Simulation summary

Crystal  Space group  System  Method  Result
SrCa3Ti4O12  #6  (021) face  r²SCAN  surface energy 1.2 J/m²
Li2Ti2Sb2O  I4/mmm  -  r²SCAN+rVV10  density 4.96 g/cm³; energy above competing phases -14 meV/atom; cohesive energy 4.38 eV/atom; states at Fermi level 0.04 per eV per atom
Na3SiO3(NH2)  #2  -  r²SCAN  hole self-trapping energy 0.93 eV; depth of the self-trapped hole's level 2.37 eV
Hg3BeTe4  #215  -  the study of doping limits (r²SCAN+rVV10, against HSE06's band edges)  n-type doping limit below the conduction-band bottom 0.11 eV; p-type doping limit above the valence-band top -0.43 eV
RbBaAg2Te4  #107  -  r²SCAN  bulk modulus 30 GPa
AgHg2InS4  #121  neutral Va_{Ag}, under silver-rich conditions  r²SCAN+rVV10  defect formation energy 1.0 eV
Zr5C3N2  #166  -  r²SCAN+rVV10  density 6.85 g/cm³; energy above competing phases 8 meV/atom; cohesive energy 7.74 eV/atom; states at Fermi level 0.20 per eV per atom
Tl2Te5  #12  -  r²SCAN+rVV10  energy of formation -0.1 eV per atom
Fe4Ga  #87  (121) face  RPBE  adsorption energy of O by RPBE -0.68 eV; adsorption energy of C by RPBE 1.57 eV; adsorption energy of C less that of O by RPBE 2.248 eV
LiBaP  #194  -  r²SCAN+rVV10  density 3.82 g/cm³; energy above competing phases -41 meV/atom; cohesive energy 3.58 eV/atom
Ca2PdIn3  #8  (001) face  r²SCAN  surface energy 0.7 J/m²
V5Co  Cmmm  dilute Zn solute  r²SCAN  heat of solution of Zn 0.09 eV; heat of solution of Zn at saturation 0.28 eV; change of volume by one atom of Zn 4.3 Å³
Hf8C2N3  #12  (11-1) face  r²SCAN  work function 3.5 eV
Ir2Ge3  P63/mmc  -  r²SCAN  density 11.93 g/cm³; energy above competing phases 78 meV/atom; cohesive energy 5.42 eV/atom; states at Fermi level 0.29 per eV per atom
MoZn  Fd-3m  -  r²SCAN  energy of the cheapest swap of two unlike atoms 1.45 eV
MgHg2Te3  Cc  -  r²SCAN+rVV10  energy of the cheapest swap of two unlike atoms -0.03 eV